DFT results

trigonal Ge2InGaTe5 [No. 156] (at 2 GPa) was studied in DFT (LDA), where its electronic density of states at the Fermi level N(EF) equals 0.372 states/eV per atom.
Bi2SbS3 [P-3m1] (at 0.5 GPa) was studied in DFT (PBE) (remark: doubtful), where its electronic density of states at the Fermi level N(EF) equals 0.587 states/eV per atom.
Within DFT (LDA), tetragonal intermetallic TiNi [No. 129] (+1% biaxial strain in the (001) plane) is found to have an electronic density of states at the Fermi level N(EF) of 1.131 states/eV per atom, a mean carrier speed at the Fermi energy of 2.231 10⁵ m/s, a strain energy of 1.966 meV atom⁻¹ and a mean in-plane stress (negative in compression) of 2.441 GPa.
Within DFT (PBE), hexagonal ordered W0.4Mo0.6N [No. 187] (+0.8% uniaxial strain along [0001]) (remark: doubtful) is found to have an electronic density of states at the Fermi level N(EF) of 0.607 states/eV per atom and a strain energy of 0.939 meV atom⁻¹.